Si–B scission in SiF3–BH3⁻ by OH⁻ in aqueous solution (cluster model for boron-doped Si), 3 extra explicit H2O, [etchant] = 1 M, associative pathway
functional: PBE0-D3(BJ)/SMD//B3LYP-D4
remark: this method missed its lab check; the change with temperature is unreliable; continuum solvation is poor at so high a charge
log10 of the Eyring rate constant per bond (s⁻¹) at 80 °C and 1 M etchant: -5.6

amorphous In-Zn oxide (In:Zn = 5:1), In atom (neighbours O at 2.12, 2.15, 2.19, 2.21, 2.32 and 2.37 Å; nearest metal Zn at 2.99 Å), defect-free, quenched sample 4
functional: r2SCAN ΔSCF
remark: not checked against measurements; a learned potential made the glass
In 3d chemical shift in binding energy, referenced to the average of all In sites in the defect-free film: 0.08 eV

clean (10-10)-oriented GaN surface, F atom (bonded to C; one of 6 alike) of intact adsorbed hexafluoroacetylacetone (enol), adsorbed at a surface density of 1.01 × 10¹⁴ per cm²
functional: PBEsol ΔSCF on r2SCAN+rVV10 geometries
remark: its lab check passed, but had no case like this; at best metastable, as a reacted form is lower
F 1s core ionization energy (relative to the vacuum level of the surface with no adsorbate, calibrated using one experimental peak): 692.72 eV

SiHCl3* → SiHCl2* + Cl* on Co/Si-terminated CoSi(100) with 3.4 preadsorbed CO per nm², slab cell with a surface area of 1.17 nm²
functional: RPBE//rev-vdW-DF2
remark: an adsorbed state may be short-lived; only an estimate, as no saddle converged
intrinsic activation energy of the surface step, from the adsorbed reactant: 0.34 eV